First-principles data

| Formula | Space group | Case | Theory | Result |
|---|---|---|---|---|
| ZrWMo2N4 | P2/m, #10 | +2% (010) biaxial strain | PBEsol | longest distance from N to its first shell of neighbours 2.286 Å; strain normal to the (010) plane -1.477 % |
| HfNbN2 | Cm, #8 | -1% (001) biaxial strain | r2SCAN | longest distance from N to its first shell of neighbours 2.388 Å; strain normal to the (001) plane 1.351 % |
| ScIn7N8 | C2/m, #12 | -1% [001] uniaxial strain | PBE | longest distance from N to its first shell of neighbours 2.375 Å; mean transverse strain 0.253 % |
| B3N2P | Imm2 | +1.6% uniaxial strain along [100] | r2SCAN | longest distance from N to its first shell of neighbours 1.687 Å; mean transverse strain -0.171 % |